First-principles data

Compound; Symmetry; Method; Incompressibility [GPa]
TiMgDy2O6; Pm; r2SCAN; 153
MgSc2B6; Pmma; r2SCAN; 182
Be4B6O13; I-43m; r2SCAN; 212
Fe4MnNb3Sb4; P-43m; r2SCAN; 141
Ta2Hf2C2AsP; P-6m2; PBEsol; 222
Mn5CoS4; Pm; r2SCAN; 76
Ga2PtIrNbHfLi2; R3m; r2SCAN; 164
CdZnP4; Cc; r2SCAN; 64
Co10Mn13B6; Fm-3m; r2SCAN; 145
1T-NiLi2O2; -; r2SCAN+U; 129
InZn2AsSe2; Imm2; r2SCAN+rVV10; 63
Te7S; P3221; r2SCAN+rVV10; 21
Na2CuTiO4; C2/c; r2SCAN+U; 116
MgPb4SeS4; I4/m; r2SCAN; 50
ordered FeSe1.5S0.5; Pmn21; r2SCAN+rVV10; 136
NaCu3Ti2O6; C2/m; r2SCAN+U; 128
Zn12Cu3Mg2Ca2; R-3m; r2SCAN; 81
DyHS; P4/nmm; r2SCAN+rVV10; 98
PdBiPr4Te3; R3m; r2SCAN+rVV10; 66
NbTiO3N; P21; r2SCAN; 220
CrB-type NiB; -; r2SCAN; 278
TaK3S4; R3m; r2SCAN+rVV10; 22
Zn7O6S; P21; r2SCAN; 134
SnTi3O8; Immm; r2SCAN+rVV10; 233